Computed values

Formula, Case, Theory, Calculated excess of the least direct gap over the band gap with spin-orbit coupling [eV]
anti-CdCl2-type Cs₂O, "gap: HSE06, wavelength: 589, thickness: 500", HSE06 (with PBE's spin-orbit coupling added), 0.64